First-principles data

gas-phase ligand exchange Co(acac)2 + Si2H6 → CoH(acac) + CH3C(O)CHC(CH3)OSiH2SiH3, acac: acetylacetonate
functional: ωB97X-D3(BJ)
ΔS≠ at 298 K and 1 bar, quartet spin surface, from separated reactants: -166.8 J/(mol K)
zero-point energy contribution to the activation enthalpy on the quartet path relative to isolated reactants: 5.9 kJ mol⁻¹

amorphous In-Ga-Zn oxide (In:Ga:Zn = 2:1:3), Zn atom (bonded to 4 O; 3.21 Å from the defect) at an O vacancy holding one H (charge -1; as H on metal; the missing O was bonded to 2 In, 1 Ga and 1 Zn; nearest metals In at 1.8 Å, In at 2.2 Å, Ga at 2.4 Å, Zn at 2.8 Å and Zn at 3.4 Å)
functional: r²SCAN
remark: not checked against measurements; a learned potential made the glass; it may ionize in a larger cell; metals trap two of the electrons, and in HSE06 such forms are almost never as stable as charge +1; includes a lasting rearrangement of the glass; without the cell's charged background, about 0.2 eV higher per unit of positive charge; with the core hole its sign may differ
ΔEB(Zn 1s, initial state) with respect to the pristine-film Zn average: 0.14 eV
initial-state Zn 1s core-level shift (CLS) from the same atom's binding energy in the pristine structure: 0.02 eV

C (Fd-3m), Ge on C's site next to interstitial C, charge +1, spin 1/2, about C1 symmetry, nucleus: C with 3 C at 1.39 to 1.50 Å and 1 Ge at 1.82 Å, 2.13 Å from the atom with the most spin
functional: DD-PBE0 on HSE06 geometries
isotropic HFCC for ¹³C: 72.5 MHz
dipolar ¹³C hyperfine coupling constant T (A∥ = a_iso + 2T): 9.22 MHz
local spin population from Voronoi analysis: 0.071 electrons

a-Ga-Zn-O (cation ratio Ga:Zn = 1:1), O atom (bonded to 2 Ga and 1 Zn; 2.67 Å from the defect) at an O vacancy holding two H (charge 0; as two H on metals; the missing O was bonded to 2 Ga and 1 Zn; nearest metals Ga at 1.7 Å, Ga at 2.9 Å, Ga at 3.1 Å, Zn at 3.6 Å and Ga at 3.7 Å)
functional: LAK on r²SCAN geometries
remark: such values missed their lab check; a learned potential made the glass; includes a lasting rearrangement of the glass
nuclear quadrupole coupling constant C_Q of ¹⁷O: 5.07 MHz

bixbyite In2O3 (Ia-3), Se on O's site, net spin 0 μB at charge +4 and 1 μB at charge +3
functional: DD-r²SCAN
remark: it has rearranged away from the named sites; one charge is never the lowest (negative U); the host also self-traps holes; such barriers missed their lab check, and real ones can be far lower
classical activation energy for hole capture at charge +3, from the CC diagram: 0.01 eV

amorphous Ga-Zn oxide (Ga:Zn = 1:5), O atom (bonded to 2 Ga and 1 Zn; 3.14 Å from the defect) at an O vacancy (charge +2; the missing O was bonded to 1 Ga and 3 Zn; nearest metals Ga at 2.0 Å, Zn at 2.1 Å, Zn at 2.6 Å, Zn at 2.7 Å and Ga at 3.2 Å)
functional: r²SCAN
remark: such values missed their lab check; a learned potential made the glass
nuclear quadrupole coupling constant C_Q of ¹⁷O: 4.74 MHz
EFG asymmetry parameter η: 0.40

a-Ga-Zn-O (cation ratio Ga:Zn = 1:2), Zn atom (bonded to 4 O; 2.39 Å from the defect) (the higher in coupling of 2 such) at interstitial H (charge -1; as a hydroxyl; nearest metals Zn at 2.4 Å, Zn at 2.4 Å, Zn at 2.4 Å, Zn at 2.7 Å and Ga at 2.9 Å)
functional: HSE06 on r²SCAN geometries
remark: such values missed their lab check; a learned potential made the glass; it may ionize in a larger cell; metals trap two of the electrons, and in HSE06 such forms are almost never as stable as charge +1; includes a lasting rearrangement of the glass
⁶⁷Zn NQCC (C_Q): 37.8 MHz

the reaction CHCHCCHCH* → CHCHCCH* + CH* on Ir(100)
functional: RPBE//rev-vdW-DF2
barrier height from the adsorbed reactant to the transition state: 1.42 eV

monoclinic zirconia, S_O defect, charge -1, spin 1/2, on the O site with 3 Zr at a mean 2.09 Å, about C1 symmetry, nucleus: O with 4 Zr at 2.15 to 2.28 Å, 2.15 Å from the atom with the most spin
functional: r²SCAN on HSE06 geometries
¹⁷O quadrupole coupling constant: -0.36 MHz
local spin population from Voronoi analysis: 0.061 electrons

HCOO adsorbed on Ru(10-15) precovered with 1.8 (EtCp) per nm², 1.69 nm² cell
functional: RPBE//rev-vdW-DF2
remark: the same calculation in rev-vdW-DF2 missed its lab check on clean surfaces; the clean surface's cell may differ in width
ΔE_ads relative to the clean surface (positive = weaker adsorption): 0.34 eV

the third intermediate in the aqueous cleavage of the Si-N bond of Si(NH2)2(OH)-N(SiH3)2 (a cluster model of silicon nitride) by H3PO4 with H3O⁺, 3 further explicit waters, etchant at 1 mol/L, its parts already together, associative path; at this point: adduct
functional: B3LYP-D4/C-PCM
internuclear distance of the scissile Si–N bond to the leaving group: 1.807 Å

wurtzite aluminum nitride (P6_3mc), O_N–V_N, defect charge -2, Cs point symmetry
functional: RPBE at r²SCAN's lattice
mean separation of the defect's oxygen atom from 2 neighbouring aluminum atoms: 1.818 Å

antipolar o-HfO2 (Pbca) with 6.25% of cation sites occupied by La and 6.25% by Nb, film constrained in plane to the (001) net of the polar phase, biaxially strained by 0%, own lowest-energy orientation, alloy modeled by one Hf28La2Nb2O64 SQS
functional: HSE06 on r²SCAN+rVV10 geometries
remark: not checked against measurements
total energy relative to the ferroelectric orthorhombic (Pca2_1) film: -7.2 meV per formula unit

4H-silicon carbide, vanadium substituting for Si complexed with a Si monovacancy, 4H polytype, charge -1, spin 1, on the hexagonal site of Si and the quasi-cubic site of Si, about Cs symmetry, nucleus: C with 3 Si at 1.83 Å, 3.33 Å from the atom with the most spin, mean of 2 alike
functional: PBEsol on HSE06 geometries
isotropic HFCC for ¹³C: 49.8 MHz
dipolar ¹³C hyperfine coupling constant T (A∥ = a_iso + 2T): 19.6 MHz
local spin population from Voronoi analysis: 0.461 electrons

monoclinic Hf0.25Zr0.75O2, space group P21/c, doped with gadolinium (6.25% of cation sites) and containing 1.56% compensating oxygen vacancies, stress-free, Zr23Hf7Gd2O63 SQS supercell, one configuration
functional: r²SCAN+rVV10
effective coordination number around O: 3.4
average bond length of O: 2.142 Å

Sb on Si's site near the interface of SiO2 on Si(001) (model 3), a-SiO2 side, 1.2 Å from interface 2, site with 4 O nearest neighbors
functional: HSE06
remark: one site in one model; this method missed its lab check
isotropic part of the 29Si hyperfine tensor at the atom with the largest spin, charge state 0: -437.0 MHz

monoclinic HfO2, Tc on Hf's site, charge +1, spin 1, about C1 symmetry, nucleus: O with 1 Tc at 1.99 Å and 2 Hf at 2.09 Å, 1.99 Å from the atom with the most spin
functional: HSE06
a_iso(¹⁷O): -2.53 MHz
anisotropic ¹⁷O hyperfine coupling constant b (A∥ = a + 2b): -3.06 MHz
¹⁷O quadrupole coupling constant: -4.25 MHz
EFG asymmetry parameter η: 0.45
local spin population from Voronoi analysis: 0.035 electrons
site-projected net spin of s character (PAW sphere): 0.001 electrons

the reactant complex of the gas-phase protolysis Ti(NH2)2I2 + NH3 → Ti(NH2)3I + HI, singlet
functional: PW6B95-D3(BJ)//ωB97X-D3(BJ)
remark: not checked against measurements
enthalpy at 298 K with respect to the infinitely separated reactants: -61.9 kJ mol⁻¹

palladium silicide (Pd2Si) (P-62m), Mn dissolved, element-rich limits at μi = μi(pure element) or where a vacancy formation energy reaches zero, other compounds neglected
functional: r²SCAN
remark: this method missed its lab check
equilibrium activation energy for diffusion by the Pd vacancy mechanism, relative to its most stable site (Pd-rich limit): 4.33 eV
equilibrium Ea for Pd-vacancy-assisted diffusion from the ground-state site, Si-rich: 1.64 eV

C54 TiSi2 (101) twin boundary with Mn substituting for Ti, coverage of 1.24 solute atoms per nm², with c the longest axis and a the shortest
functional: PBEsol + Landauer transport
remark: the same calculation in r2SCAN missed its lab check on pure metals' clean boundaries; what a magnetic solute adds depends strongly on the functional; the functionals differ on the solute's moment; may not be converged; its magnetic state is unsure
solute-induced increase in specific grain boundary resistance: 0.524 fΩ m²
RA product: 1.49 fΩ m²
mean electron reflectance: 49.0 %
area-normalised Landauer conductance, G/A: 0.3280 ×10¹⁵ S/m²

gaseous Al(NH2)2, name: diamidoaluminium
functional: binary-encounter-Bethe (BEB) theory on G0W0 levels//ωB97X-D3(BJ)
remark: not checked against measurements
electron energy at which the ionization cross section peaks: 66 eV

a shorted capacitor of wurtzite AlN (0001) between Ti-ended TiN(111) electrodes, 8 cation planes thick, rock-salt TiN strained to fit the film, abrupt single-domain model, with 1/3 N added for each outermost cation at its top interface, polarized away from the top interface, at the interface that the polarization points toward
functional: r²SCAN+rVV10
remark: not checked against measurements; the film reconstructed here
areal number density of film Al to electrode Ti contacts: 36.0 per nm²
min. contact length (film Al to electrode Ti): 2.89 Å
mean separation of film Al and electrode Ti atoms in contact across the interface: 2.89 Å

clean (101)-oriented anatase-type TiO2 surface, C atom (bonded to 3 H and N; one of 4 alike) of intact adsorbed SiMe2(NMe2)2, adsorbed at a surface density of 0.86 × 10¹⁴ per cm²
functional: r²SCAN+rVV10
minimum C–H bond length: 1.08 Å
maximum C–H bond length: 1.10 Å
length of the C–N bond: 1.49 Å
height relative to the topmost heavy atom of the surface before adsorption: 1.9 Å

step with initial state cyclo[CH(O)CHCHCHCHCH]* and final state CHCHCHCHCHCHO* on Rh (100)
functional: optB88-vdW//rev-vdW-DF2
remark: the same calculation in rev-vdW-DF2 missed its lab check
barrier height from the adsorbed reactant to the transition state: 0.94 eV